{"compound": "(111) face of bare rhodium", "system": "ordered monolayer of the amine C4H11N (R-NH2 → RNH2*, R = butyl), 5.36 molecules/nm², 1 per cell", "method": "rev-vdW-DF2", "remark": "not checked against measurements", "grafting energy per molecule from the vapour onto the ungrafted surface (favourable when negative) [eV]": -1.21, "reaction energy per unit area relative to the uncoated surface and gas-phase molecules (negative = favorable) [eV/nm²]": -6.5, "bare-surface work function Φ_0 [eV]": 5.46}